Calculated properties

We ran PBEsol on HSE06 geometries on a B dopant on a C site neighboring a F dopant on a C site (BC–FC) in 4H-SiC (4H polytype, charge +1, spin 1/2, on the quasi-cubic site of C and the quasi-cubic site of C, about C1 symmetry, nucleus: C with 4 Si at 1.84 to 1.89 Å, 1.84 Å from the atom with the most spin) (remark: this charge is never the stable one) and found that its ¹³C Fermi contact term a is 4.64 MHz, its b(¹³C) (where A∥ = a + 2b) is 3.03 MHz and its site spin magnetisation (Voronoi-cell integration) is 0.033 electrons. We ran DD-PBE0 on HSE06 geometries on a C dopant on a N site neighboring a C dopant on a Si site (CN–CSi) in β-Si3N4 (charge +2, spin 1/2, on the N site with 3 Si at a mean 1.73 Å, about Cs symmetry, nucleus: C with 1 N at 1.44 Å, 1 C at 1.47 Å and 1 Si at 1.95 Å, part of the defect and with the most spin) and found that its ¹³C Fermi contact term a is 118 MHz, its b(¹³C) (where A∥ = a + 2b) is 79.0 MHz and its site spin magnetisation (Voronoi-cell integration) is 0.765 electrons. When H in an interstitial position (H_{i}) in cubic diamond (C) (charge 0, spin 1/2, about D3d symmetry, nucleus: C with 4 C at 1.52 to 1.55 Å, 2.29 Å from the atom with the most spin, mean of 6 alike) is calculated with r²SCAN on HSE06 geometries (remark: in a test radical the isotropic part was over 25% off the all-electron value), the ¹³C Fermi contact term a is 21.0 MHz and the b(¹³C) (where A∥ = a + 2b) is 1.74 MHz.